Simulation summary

B at the Σ11 (113)[1-10] symmetric tilt grain boundary in fcc Cu, 1.18 solute atoms per nm²
functional: r2SCAN
remark: this method missed its lab check
E_seg at the most stable site (reference: most stable site in bulk Cu, negative = bound): -1.19 eV